Computed values

r²SCAN run on Ba2Ca2P2O [I4/mmm, no. 139] finished: reciprocal of the direction-averaged inverse hole effective mass = 0.337 m_0
DFT-LDA run on Ga7AlS8 [P3m1] finished: reciprocal of the direction-averaged inverse hole effective mass = 0.489 m_0